DFT results

HSE06 predicts that Ti_In–O_i in bixbyite indium sesquioxide (charge 0, spin 1/2, on the In site with 6 O at a mean 2.19 Å, about C1 symmetry, nucleus: In with 6 O at 2.12 to 2.20 Å, 3.76 Å from the atom with the most spin) (remark: this charge is never the stable one) has a C_Q(¹¹⁵In) of 125 MHz, an asymmetry parameter of the electric-field-gradient (EFG) tensor of 0.46, a site spin magnetisation (Voronoi-cell integration) of 0.000 electrons, a s-orbital spin population in the atom's PAW sphere of -0.002 electrons, a p-projected spin magnetization within the atom's PAW sphere of -0.001 electrons and a d contribution to the site's PAW-sphere spin magnetisation of 0.002 electrons.
PBEsol on HSE06 geometries predicts that a vacancy of Zn in InGaZnO4 (space group P2/m) (Ga and Zn ordered in rows, charge +1, spin 1/2, about C1 symmetry, nucleus: In with 6 O at 2.15 to 2.25 Å, 3.97 Å from the atom with the most spin) (remark: the state is in doubt) has a C_Q(¹¹⁵In) of 165 MHz and a site spin magnetisation (Voronoi-cell integration) of 0.000 electrons.